Crystal  Space group  Case  Method  Result
CdCoAl4O8  F-43m  fixed CoCuAl4O8 cell  r2SCAN  mean nearest-neighbour (NN) spacing 1.900 Å; avg. NN distance at the Cd site (4 neighbors) 2.025 Å
Ge2Sn3C3  Pm  uniaxial [100] strain of +1.5%, laterally clamped  r2SCAN  mean nearest-neighbour (NN) spacing 1.979 Å; minimum distance from C to its nearest neighbors 1.539 Å; maximum first-shell bond length around carbon 2.261 Å
FePtPd3Ir3  Pmm2  ↑↑↓  PBEsol  mean nearest-neighbour (NN) spacing 2.670 Å
Cd3SnTe4  Pm-3m  [110], [001] shear strain component = +1.5%  r2SCAN  mean nearest-neighbour (NN) spacing 3.071 Å; minimum distance from Cd to its nearest neighbors 3.071 Å; maximum first-shell bond length around cadmium 3.071 Å